Simulation summary

Mn5Si3-type Zr$_{5}$Si$_{3}$ (0001) surface; DFT (r2SCAN) (remark: on the ZrSi side of (0001), next to Si and Zr); final-state energy for H$_{2}$ dissociation onto adjacent sites (r2SCAN) -1.76 eV
TiAg$_{3}$ (0 1 1) surface (Pmmn, #59); DFT (r2SCAN); E$_{vac}$ − E$_{F}$ 4.31 eV
HgGeTe (P3m1, #156); r2SCAN+rVV10; bulk modulus K 24 GPa
Sr2NdRuO6 (C2/m), (11-1) surface; HSE06, as a correction to r2SCAN+rVV10 (remark: from the mean of two faces 0.7 eV apart; about 1.4 eV more on a face of like energy; 4f levels left out); ionisation energy calculated with HSE06 4.98 eV; electron affinity χ calculated with HSE06 2.52 eV